Computed values

RPBE ΔSCF on r2SCAN+rVV10 geometries gives a surface Co atom (bonded to 7 Si, and to Ta of the adsorbate; 0.3 Å below the adsorbate-free surface's top heavy atom) beside intact adsorbed TaCl5 on bare CoSi₂(111) slab whose topmost trilayer is Si–Co–Si (adsorbate coverage of 0.91 per nm²) (remark: its lab check passed, but had no case like this; its calibration, in a metal, may not carry over; at best metastable, as a reacted form is lower) a core-level Co 2p3/2 binding energy (from the Fermi level, calibrated to one measured line) of 778.78 eV.

RPBE ΔSCF on r2SCAN+rVV10 geometries gives a surface Co atom (bonded to 9 Co, and to C of the adsorbate; level with the adsorbate-free surface's top heavy atom) beside reacted thiophene (rearranged) on bare Co(0001) (coverage 1.19 per nm²) (remark: its lab check passed, but had no case like this; its calibration, in a metal, may not carry over; other products may be lower; about the mean of a spin-split line) a core-level Co 2p3/2 binding energy (from the Fermi level, calibrated to one measured line) of 778.26 eV.

PBEsol ΔSCF on r2SCAN+rVV10 geometries predicts that a Co atom (bonded to N and 3 C) of gaseous tricarbonyl(nitrosyl)cobalt (Co(CO)3(NO)) (isolated molecular species) (remark: its calibration, in a metal, may not carry over; less sure for a transition metal in a compound) has a core-level Co 2p3/2 binding energy (from the vacuum level, calibrated to one measured line) of 787.69 eV.

PBEsol ΔSCF on r2SCAN+rVV10 geometries gives a Co atom (bonded to 3 C and N, and to Si of the surface) of intact adsorbed Co(CO)3(NO) on adsorbate-free Si(100) with buckled Si-Si dimers in a p(2×2) arrangement (adsorbate coverage of 0.85 per nm²) (remark: its lab check passed, but had no case like this; its calibration, in a metal, may not carry over; less sure for a transition metal in a compound) a core-level Co 2p3/2 binding energy (from the vacuum level of the adsorbate-free surface, calibrated to one measured line) of 785.06 eV.